Calculations on Y3PbC (Pm-3m) with r2SCAN yield an average volume per atom of 23.6 A^3/atom.
Calculations on tetragonal BaPdTe (I41md, #109) with r2SCAN yield an average volume per atom of 29.6 A^3/atom.